{"formula": "HfTi₄Zn₅", "sg": "P4/mmm, no. 123", "xc": "DFT (r2SCAN)", "minimum Ti–Zn interatomic distance [angstrom]": 2.70, "minimum Hf–Zn interatomic distance [angstrom]": 2.84}
{"formula": "NbRh", "sg": "P4/mmm", "xc": "DFT (r2SCAN)", "minimum Nb–Rh interatomic distance [angstrom]": 2.79}
{"formula": "K₂B₁₂F₁₂·2H₂O", "sg": "P2₁/c, no. 14", "xc": "DFT (r2SCAN)", "minimum H–O interatomic distance [angstrom]": 0.97, "minimum B–F interatomic distance [angstrom]": 1.38, "minimum K–F interatomic distance [angstrom]": 2.62}
{"formula": "Mg6In5Sb", "sg": "P2/m", "xc": "DFT (r2SCAN)", "minimum Mg–In interatomic distance [angstrom]": 3.14, "minimum Mg–Sb interatomic distance [angstrom]": 3.16}
{"formula": "Hf₂ZnSb₃", "sg": "P-4m2, no. 115", "xc": "DFT (r2SCAN)", "minimum Zn–Sb interatomic distance [angstrom]": 2.78, "minimum Hf–Sb interatomic distance [angstrom]": 2.94}
{"formula": "VNiPd6", "sg": "P4/mmm", "xc": "DFT (r2SCAN)", "NN Pd–Pd separation [angstrom]": 2.70, "minimum V–Pd interatomic distance [angstrom]": 2.71, "minimum Ni–Pd interatomic distance [angstrom]": 2.73}
{"formula": "GeNbS₃", "sg": "Pnma, no. 62", "xc": "r2SCAN+rVV10", "minimum Ge–S interatomic distance [angstrom]": 2.37, "minimum Nb–S interatomic distance [angstrom]": 2.43}
{"formula": "Ba₂Co(SeO₃)₂Cl₂", "sg": "Pnnm, no. 58", "xc": "r2SCAN+U", "minimum Se–O interatomic distance [angstrom]": 1.68, "minimum Co–O interatomic distance [angstrom]": 2.08, "minimum Co–Cl interatomic distance [angstrom]": 2.54, "minimum Ba–O interatomic distance [angstrom]": 2.72}
{"formula": "Ce2SnH2", "sg": "I4/mmm", "xc": "DFT (r2SCAN)", "minimum Ce–H interatomic distance [angstrom]": 2.37, "minimum Ce–Sn interatomic distance [angstrom]": 3.40}
{"formula": "Mg₅ZnSn₄", "sg": "P4/mmm, no. 123", "xc": "DFT (r2SCAN)", "NN Mg–Mg separation [angstrom]": 2.95, "minimum Mg–Zn interatomic distance [angstrom]": 2.96, "minimum Mg–Sn interatomic distance [angstrom]": 3.08}
{"formula": "AgCrTiS₄", "sg": "P2/m, no. 10", "xc": "DFT (r2SCAN)", "minimum Cr–S interatomic distance [angstrom]": 2.42, "minimum Ti–S interatomic distance [angstrom]": 2.42, "minimum Ag–S interatomic distance [angstrom]": 2.63}
{"formula": "NaSrBiBr₆", "sg": "P-31c, no. 163", "xc": "r2SCAN+rVV10", "minimum Bi–Br interatomic distance [angstrom]": 2.87, "minimum Na–Br interatomic distance [angstrom]": 2.98, "minimum Sr–Br interatomic distance [angstrom]": 3.03}
{"formula": "Y₂Ta₄Ga₃N₃", "sg": "C2/c, no. 15", "xc": "DFT (r2SCAN)", "minimum Ta–N interatomic distance [angstrom]": 2.13, "minimum Y–N interatomic distance [angstrom]": 2.41, "NN Ga–Ga separation [angstrom]": 2.77}
{"formula": "La6Bi2AsSe3", "sg": "C2/m", "xc": "r2SCAN+rVV10", "minimum La–As interatomic distance [angstrom]": 3.06, "minimum La–Se interatomic distance [angstrom]": 3.06, "minimum La–Bi interatomic distance [angstrom]": 3.22}
{"formula": "AmPdH₃", "sg": "Pm-3m, no. 221", "xc": "DFT (r2SCAN)", "minimum Pd–H interatomic distance [angstrom]": 1.89, "minimum Am–H interatomic distance [angstrom]": 2.68}
{"formula": "Cr₂Fe₃Rh₄", "sg": "C2/m, no. 12", "xc": "DFT (r2SCAN)", "NN Fe–Fe separation [angstrom]": 2.59, "minimum Fe–Rh interatomic distance [angstrom]": 2.59, "minimum Cr–Rh interatomic distance [angstrom]": 2.60}
{"formula": "Pd₂AuTe₆", "sg": "P-31m, no. 162", "xc": "r2SCAN+rVV10", "minimum Pd–Te interatomic distance [angstrom]": 2.72, "minimum Au–Te interatomic distance [angstrom]": 2.82}
{"formula": "CaCu₃Ga₄", "sg": "P4/mmm, no. 123", "xc": "DFT (r2SCAN)", "NN Cu–Cu separation [angstrom]": 2.42, "minimum Cu–Ga interatomic distance [angstrom]": 2.48, "minimum Ca–Cu interatomic distance [angstrom]": 3.13}
{"formula": "C₅H₆N₄O₃", "sg": "P2₁/c, no. 14", "xc": "r2SCAN+rVV10", "minimum H–N interatomic distance [angstrom]": 1.02, "minimum C–H interatomic distance [angstrom]": 1.08, "minimum C–O interatomic distance [angstrom]": 1.23, "minimum O–N interatomic distance [angstrom]": 1.26, "minimum C–N interatomic distance [angstrom]": 1.31}
{"formula": "SrZn₄Si₂", "sg": "Cmmm, no. 65", "xc": "DFT (r2SCAN)", "minimum Zn–Si interatomic distance [angstrom]": 2.49, "minimum Sr–Si interatomic distance [angstrom]": 3.20}
{"formula": "K₂Ca₂PoO₆", "sg": "C2/m, no. 12", "xc": "DFT (r2SCAN)", "minimum Po–O interatomic distance [angstrom]": 2.06, "minimum Ca–O interatomic distance [angstrom]": 2.35, "minimum K–O interatomic distance [angstrom]": 2.74}
{"formula": "smithite (AgAsS₂)", "xc": "DFT (r2SCAN)", "minimum As–S interatomic distance [angstrom]": 2.23, "minimum Ag–S interatomic distance [angstrom]": 2.53}
{"formula": "Na₄Mn₃USe₈", "sg": "R-3m, no. 166", "xc": "DFT (r2SCAN)", "minimum Mn–Se interatomic distance [angstrom]": 2.64, "minimum U–Se interatomic distance [angstrom]": 2.76, "minimum Na–Se interatomic distance [angstrom]": 2.95}
{"formula": "ZrNiGa₅", "sg": "P4/mmm, no. 123", "xc": "DFT (r2SCAN)", "minimum Ni–Ga interatomic distance [angstrom]": 2.44, "NN Ga–Ga separation [angstrom]": 2.59, "minimum Zr–Ga interatomic distance [angstrom]": 2.87}
{"formula": "Tl₄PbTe₃", "sg": "I4/mcm, no. 140", "xc": "r2SCAN+rVV10", "minimum Tl–Te interatomic distance [angstrom]": 3.18, "minimum Pb–Te interatomic distance [angstrom]": 3.28}
{"formula": "SrMgAl", "sg": "Pnma, no. 62", "xc": "DFT (r2SCAN)", "minimum Mg–Al interatomic distance [angstrom]": 2.91, "minimum Sr–Al interatomic distance [angstrom]": 3.45}
{"formula": "Ca₂LaSn", "sg": "P4/mmm, no. 123", "xc": "DFT (r2SCAN)", "NN Ca–Ca separation [angstrom]": 3.52, "minimum La–Sn interatomic distance [angstrom]": 3.52}
{"formula": "La₈CuMn₇O₂₄", "sg": "P4/mmm, no. 123", "xc": "r2SCAN+U", "minimum Mn–O interatomic distance [angstrom]": 1.88, "minimum Cu–O interatomic distance [angstrom]": 1.97, "minimum La–O interatomic distance [angstrom]": 2.72}
{"formula": "C8H5CoKO5", "sg": "C2/c", "xc": "r2SCAN+rVV10", "minimum H–O interatomic distance [angstrom]": 0.96, "minimum H–C interatomic distance [angstrom]": 1.08, "minimum C–O interatomic distance [angstrom]": 1.26, "NN C–C separation [angstrom]": 1.39, "minimum Co–O interatomic distance [angstrom]": 1.96, "minimum K–O interatomic distance [angstrom]": 2.64}
{"formula": "CaMg₃₀NbO₃₂", "sg": "P4/mmm, no. 123", "xc": "DFT (r2SCAN)", "minimum Mg–O interatomic distance [angstrom]": 2.00, "minimum Ca–O interatomic distance [angstrom]": 2.13, "minimum Nb–O interatomic distance [angstrom]": 2.14}
{"formula": "MgCoSi", "sg": "P4/nmm", "xc": "DFT (r2SCAN)", "minimum Co–Si interatomic distance [angstrom]": 2.28, "minimum Mg–Co interatomic distance [angstrom]": 2.75}
{"formula": "CuFeCrO₄", "sg": "P4₁22, no. 91", "xc": "r2SCAN+U", "minimum Fe–O interatomic distance [angstrom]": 1.86, "minimum Cr–O interatomic distance [angstrom]": 1.94, "minimum Cu–O interatomic distance [angstrom]": 1.98}